Calculated properties

Q: What does HSE06 give for the (100) surface of gamma-P3N5 (space group Imm2) (5.2 Å film)?
A: The CBM depth below vacuum is 6.36 eV.

Task: estimate the LDA result for Ga4AlP2As3(11-20) surface (space group R3m) (5.9 Å film).
Answer: CBM depth below vacuum 5.20 eV

Q: What does PBEsol give for GaAlNP(010) surface (space group Cm) (3.5 Å film)?
A: The CBM depth below vacuum is 3.17 eV.

Task: estimate the HSE06 result for an ultrathin sheet of tetradymite-type Sb2SeTe2 (3 layers).
Answer: CBM depth below vacuum 4.33 eV

Q: What does HSE06 give for the (111) surface of vacancy-ordered double perovskite Rb2PdCl6 (space group Fm-3m) (22.7 Å film)?
A: The CBM depth below vacuum is 5.19 eV.

Q: What does LDA give for an ultrathin sheet of W4SeS7 (space group R3m) (1 layer) (remark: doubtful)?
A: The CBM depth below vacuum is 4.12 eV.

Q: What does LDA give for Sn2SSe(100) surface (space group Pmn21) (8.2 Å film)?
A: The CBM depth below vacuum is 4.44 eV.

Q: What does PBE+D3 give for Ga3PAs2(10-10) surface (space group P63mc) (3.4 Å film)?
A: The CBM depth below vacuum is 3.32 eV.

Q: What does LDA give for Ga2AlN3(11-20) surface (space group P3m1) (7.9 Å film)?
A: The CBM depth below vacuum is 4.05 eV.

Task: estimate the r2SCAN result for an ultrathin sheet of rhombohedral CrBr3 (1 layer).
Answer: CBM depth below vacuum 4.79 eV

Task: estimate the HSE06@PBE result for an ultrathin sheet of B2O3 (space group R-3c) (2 layers).
Answer: CBM depth below vacuum 1.58 eV

Q: What does HSE06@PBE give for InAlPSb(11-20) surface (space group R3m) (4.3 Å film)?
A: The CBM depth below vacuum is 3.38 eV.

Q: What does LDA give for an ultrathin sheet of MoSeTe (space group P-3m1) (1 layer) (remark: doubtful)?
A: The CBM depth below vacuum is 3.77 eV.

Task: estimate the PBEsol result for CdInAlO4(11-20) surface (space group R3m) (5.0 Å film).
Answer: CBM depth below vacuum 4.70 eV

Q: What does PBE+D3(BJ) give for an ultrathin sheet of Sb2Se3 (space group Pnma) (2 layers)?
A: The CBM depth below vacuum is 4.21 eV.
Experiment gives Sb2Se3 (Pnma) an electron affinity of 4.15 eV.

Task: estimate the PBEsol result for In2GaAs2Sb(010) surface (space group Imm2) (19.6 Å film).
Answer: CBM depth below vacuum 4.39 eV

Task: estimate the HSE06 result for the (111) surface plane of diamond (C) (10.3 Å film, hydrogen-capped).
Answer: CBM depth below vacuum 0.83 eV

Q: What does r2SCAN+D4 give for the (100) surface of Cd2HgTe3 (space group I-4m2) (7.1 Å film)?
A: The CBM depth below vacuum is 3.98 eV.

Task: estimate the r2SCAN+rVV10 result for BaCO3(11-20) surface (space group R3m) (10.8 Å film).
Answer: CBM depth below vacuum 0.87 eV

Q: What does PBE+D3(BJ) give for an ultrathin sheet of HfZrS4 (space group C2/m) (2 layers)?
A: The CBM depth below vacuum is 5.31 eV.

Q: What does PBE0@PBE give for an ultrathin sheet of MgCdCl4 (space group P2/c) (1 layer)?
A: The CBM depth below vacuum is 2.84 eV.

Task: estimate the HSE06@PBE result for SnGe2STe2(010) surface (space group Cm) (4.2 Å film).
Answer: CBM depth below vacuum 3.68 eV

Q: What does HSE06 give for a sheet of In3Ga3S3Te2Se (remark: doubtful)?
A: The CBM depth below vacuum is 3.23 eV.

Q: What does LDA give for Al2PAs(100) surface (space group Pmn21) (3.9 Å film)?
A: The CBM depth below vacuum is 4.01 eV.

Task: estimate the PBE result for BaHfSbBi(11-20) surface (space group R3m) (4.4 Å film).
Answer: CBM depth below vacuum 3.19 eV

Task: estimate the PBE result for a (010)-oriented film of Y3Sc2InN6 (about 7 Å thick ({110} on the underlying tetragonal axes), with La for the outermost Y).
Answer: CBM depth below vacuum 1.64 eV

Task: estimate the HSE06 result for SnSi3(11-20) surface (space group P3m1) (6.0 Å film, hydrogen-capped).
Answer: CBM depth below vacuum 2.77 eV

Q: What does PBE0+D3(BJ) give for Na3Ag2Cl5(010) surface (space group Immm) (11.0 Å film)?
A: The CBM depth below vacuum is 2.09 eV.

Task: estimate the PBE result for an ultrathin sheet of PbSnO2 (remark: doubtful).
Answer: CBM depth below vacuum 1.83 eV

Task: estimate the PBEsol+D3(BJ) result for the (10-10) surface of wurtzite HgTe (space group P63mc) (15.9 Å film).
Answer: CBM depth below vacuum 4.74 eV
As measured, HgTe (F-43m) has an electron affinity of 5.5 eV.

Task: estimate the r2SCAN+D3(BJ) result for an ultrathin sheet of In4Se3S (space group Pm) (2 layers) (remark: doubtful).
Answer: CBM depth below vacuum 4.38 eV

Q: What does PBE give for an ultrathin sheet of WMoO4 (space group Cm) (3 layers)?
A: The CBM depth below vacuum is 5.49 eV.